DFT results

[r2SCAN+rVV10] C18H12ClCu2N4O2 [Ama2, orthorhombic]: effective density of states in the valence band at 300 K = 2.8e+20 per cm³, energy offset ΔE to the next same-spin valence band = 0.00 eV, energy separation between the spin-up and spin-down valence-band maxima = 0.08 eV
[r2SCAN] potassium cobalt sulfide (K2Co3S4) [Fmmm, orthorhombic]: electron effective mass me* along the a direction = 0.79 m_0, electron effective mass along c = 1.3 m_0, effective mass of electrons along the crystallographic b axis = 2.2 m_0
[r2SCAN] FeAuAl2 [P4/mmm]: reflectivity at 450 nm = 51 %, reflectivity at 550 nm = 53 %, reflectivity at 633 nm = 58 %, reflectivity at 650 nm = 60 %
[r2SCAN] copper gold sulfide (Cu3AuS2) [P1, triclinic]: energy above hull (E_hull) = 48 meV atom⁻¹, cohesive energy = 3.68 eV/atom, calculated density = 7.13 g/cm^3, energy of formation including the spin-orbit interaction = -0.170 eV/atom
[r2SCAN] WNi2Si3 [Pmc21]: absorption cross section per unit volume of a small sphere in water from 400 to 700 nm = 10 μm²/μm³, absorption cross section per unit volume of a small sphere in water from 700 to 1350 nm = 5.3 μm²/μm³
[r2SCAN] Ce3Sn5 intermetallic [Cmcm, orthorhombic]: size of the spin moment per cerium atom with spin-orbit interaction included = 1.01 μ_B, total spin moment M_spin with spin–orbit coupling (SOC) = 3.39 μB per formula unit
[r2SCAN] AlZn2Pt2RhZr3 [Amm2, orthorhombic]: absorption cross section per unit volume of a small sphere in water from 400 to 700 nm = 13 μm²/μm³, absorption cross section per unit volume of a small sphere in water from 700 to 1350 nm = 6.3 μm²/μm³
[r2SCAN] sodium erbium yttrium sulfide (Na2ErYS4) [P2/m, monoclinic]: electron effective mass m* = 0.59 m_0
[r2SCAN] HfPdAgZn intermetallic [F-43m, cubic]: minimum hafnium–silver bond distance d_min = 2.79 Å, minimum hafnium–palladium bond distance d_min = 2.79 Å, minimum palladium–zinc bond distance d_min = 2.79 Å
[r2SCAN+rVV10] La4SiTeSe2 [P2/m, monoclinic]: minimum lanthanum–silicon bond distance d_min = 3.03 Å, minimum lanthanum–selenium bond distance d_min = 3.04 Å, minimum lanthanum–tellurium bond distance d_min = 3.19 Å
[r2SCAN+rVV10] C36H42O2 [P-1, triclinic]: electron effective mass m* = 2.80 m_0
[r2SCAN] sodium rhodium hydride (Na3RhH6) [Pnma, orthorhombic]: energy above hull (E_hull) = 0.0 meV atom⁻¹, cohesive energy = 2.68 eV/atom, calculated density = 2.58 g/cm^3
[r2SCAN] CuZnAl intermetallic [Pnma, orthorhombic]: reflectivity at 450 nm = 59 %, reflectivity at 550 nm = 61 %, reflectivity at 633 nm = 70 %, reflectivity at 650 nm = 71 %
[r2SCAN] HoCo3Cu2 [P6/mmm]: plasma frequency = 3.37 eV, r.m.s. Fermi speed = 3.78 ×10⁵ m/s, product of electrical resistivity ρ and carrier mean free path λ = 17.7 ×10⁻¹⁶ Ω m², ωp,min = 3.24 eV, maximum plasma frequency = 3.43 eV, electrical resistivity times electron mean free path (ρ·λ) for transport along the best axis = 16.1 ×10⁻¹⁶ Ω m²
[r2SCAN] Zr5Co4 intermetallic [C2/m, monoclinic]: g(EF) = 1.02 per eV per atom
[r2SCAN] calcium rhodium phosphide (Ca4RhP) [P4/mmm, tetragonal]: logarithmic derivative of the magnetic moment with respect to volume = 0.03, B = 42.5 GPa
[r2SCAN] calcium iridium phosphide (CaIr2P) [I4_1/amd, tetragonal]: G-modulus = 80.8 GPa, E-modulus = 210 GPa, Poisson's coefficient ν = 0.30, calculated density = 10.9 g/cm^3, B = 173 GPa, universal elastic anisotropy (AU) = 0.32
[r2SCAN shifted to the HSE06 gap] MgGeO3 [Pmma, orthorhombic]: refractive index n along [100] at λ = 589 nm = 1.75, RI at 589 nm (along b) = 1.75, n (E ∥ c, λ = 589 nm) = 1.76; vs observed: MgGeO3 (phase not stated): refractive index 1.759 (at 589 nm, greatest principal value)
[r2SCAN] Ti8V2Fe intermetallic [C2/m, monoclinic]: E_form = 0.03 eV/atom
[r2SCAN+rVV10] nickel iridium telluride (NiIrTe4) [P2/m, monoclinic]: minimum nickel–tellurium bond distance d_min = 2.56 Å, minimum iridium–tellurium bond distance d_min = 2.63 Å
[r2SCAN] La2MgGa3Al4 intermetallic [P-4m2, tetragonal]: g(EF) = 0.58 per eV per atom
[r2SCAN] NdPdGa [Pnma]: colour parameter L* = 77, CIELAB a* = 5, yellowness (b*) = 9, C* value in CIELAB color space = 10
[r2SCAN+rVV10] lanthanum gallium telluride (La2GaTe) [P4/mmm, tetragonal]: unscreened plasma energy of the conduction electrons = 3.18 eV, smallest principal value of unscreened ħω_p = 2.93 eV, energy of the lowest plasmon mode = 11.40 eV, solar energy absorption of an opaque layer = 53 %, visible transmittance T_vis at a film thickness of 10 nm = 45 %, hyperbolic bandwidth = 0.00 eV
[r2SCAN] terbium nickel germanide (TbNiGe3) [Cmmm, orthorhombic]: plasma frequency = 4.13 eV, r.m.s. Fermi speed = 6.95 ×10⁵ m/s, product of electrical resistivity ρ and carrier mean free path λ = 21.4 ×10⁻¹⁶ Ω m², ωp,min = 2.53 eV, maximum plasma frequency = 4.83 eV, electrical resistivity times electron mean free path (ρ·λ) for transport along the best axis = 15.8 ×10⁻¹⁶ Ω m²